Computed values

crystal; system; theory; remark; Arrhenius activation energy of molecular desorption at 250 °C [eV]; log10 of the first-order rate constant for molecular desorption in s⁻¹ at 150 °C; log10 of the first-order rate constant for molecular desorption in s⁻¹ at 250 °C; log10 of the first-order rate constant for molecular desorption in s⁻¹ at 350 °C; log10 of the first-order rate constant for molecular desorption in s⁻¹ at 450 °C
methylated a-SiO2 (SiOCH model) with 2.8 Si-CH3 and 1.4 OH per nm²; acetic acid adsorbed, 1.45 nm² of surface per supercell; transition-state theory on HSE06-D3(BJ)//r2SCAN+rVV10; "not checked against measurements; a lower, reacted state exists; one patch of a glass that a learned potential made; the slab may have a lower form"; 0.75; 8.1; 9.9; 11.0; 11.8